Calculated properties

r²SCAN gives the (111) facet of ScCo [Pm-3m] a surface energy per unit area of 2.1 J/m^2.
r²SCAN predicts that the (221) surface of Nb4NiSi [P4/mcc] (no spin) has a surface energy per unit area of 2.7 J/m^2.
r²SCAN predicts that the (11-20) facet of Zr6RhBi2 [P-62m] has a surface energy per unit area of 1.4 J/m^2.
r²SCAN gives the (121) surface of Lu3Cu4Si4 [Immm] a surface energy per unit area of 1.5 J/m^2.
r2SCAN+rVV10 predicts that the (111) facet of gamma-sulfur trioxide trimer has a surface energy per unit area of 0.1 J/m^2.
r²SCAN gives the (103) facet of DyV2Fe10 [Immm] a surface energy per unit area of 2.3 J/m^2.
r2SCAN+rVV10 gives the (310) surface of La4InSb2 [I-42d] a surface energy per unit area of 1.0 J/m^2.
r²SCAN gives the (010) surface of Zn4MnSe4S [Imm2] a surface energy per unit area of 0.4 J/m^2.
r2SCAN+rVV10 gives the (310) facet of TeSe2 [C2] a surface energy per unit area of 0.3 J/m^2.
r²SCAN predicts that the (311) facet of Mg6Cu16Si7 [Fm-3m] has a surface energy per unit area of 1.4 J/m^2.
r²SCAN predicts that the (10-12) facet of BaGa(BO3)F2 [P-62c] has a surface energy per unit area of 0.8 J/m^2.
r²SCAN gives the (301) surface of Cd2GeSe4 [I-42m] a surface energy per unit area of 0.3 J/m^2.
r²SCAN gives the (100) facet of Mg6Pt [Cmcm] a surface energy per unit area of 0.9 J/m^2.
r²SCAN gives the (21-30) facet of Zr5GaSb3 [P63/mcm] a surface energy per unit area of 1.4 J/m^2.
r²SCAN gives the (0001) facet of TiCu5 [P-62m] a surface energy per unit area of 1.6 J/m^2.
r²SCAN predicts that the (310) facet of Ac5Pd2O12 [C2/m] has a surface energy per unit area of 0.9 J/m^2.
r2SCAN+rVV10 predicts that the (203) facet of KAlSb4 [Pnma] (remark: may be polar) has a surface energy per unit area of 0.6 J/m^2.
r²SCAN predicts that the (101) surface of ScHf5N5 [C2/m] has a surface energy per unit area of 1.7 J/m^2.
r2SCAN+rVV10 gives the (100) facet of Hg2GeSiSb4 [I-4] a surface energy per unit area of 0.6 J/m^2.
r2SCAN+rVV10 predicts that the (010) facet of orthorhombic perovskite calcium zirconium sulfide has a surface energy per unit area of 0.8 J/m^2.
r2SCAN+rVV10 predicts that the (012) surface of Hf2NiAs [P21/m] (no spin) has a surface energy per unit area of 1.9 J/m^2.
r2SCAN+rVV10 gives the (110) facet of Hf3SiO8 [P-43m] a surface energy per unit area of 2.1 J/m^2.
r2SCAN+rVV10 gives the (201) facet of Sb2Te2S [Pnma] a surface energy per unit area of 0.3 J/m^2.
r2SCAN+rVV10 predicts that the (001) facet of Sr2Si5N8 [Pmn21] (remark: may be polar) has a surface energy per unit area of 2.5 J/m^2.
r²SCAN predicts that the (010) surface of AgCdInS3 [Cm] has a surface energy per unit area of 0.4 J/m^2.
r²SCAN predicts that the (111) facet of Pb2Y2O7 [Fd-3m] (remark: may be polar) has a surface energy per unit area of 1.0 J/m^2.
r²SCAN gives the (311) surface of Cs2AgAlCl6 [Fm-3m] a surface energy per unit area of 0.2 J/m^2.
r2SCAN+rVV10 predicts that the (20-1) facet of Sr3Ge2O7 [P21/c] has a surface energy per unit area of 0.9 J/m^2.
r2SCAN+rVV10 gives the (2-1-16) facet of Zr6CN3 [R3] a surface energy per unit area of 2.4 J/m^2.
r²SCAN predicts that the (101) facet of In2GaP3 [I-4m2] (remark: may be polar) has a surface energy per unit area of 1.0 J/m^2.
r2SCAN+rVV10 predicts that the (21-1) facet of SrP2 [P21/c] has a surface energy per unit area of 0.8 J/m^2.
r²SCAN gives the (11-22) facet of V5Ge3C [P63/mcm] a surface energy per unit area of 1.8 J/m^2.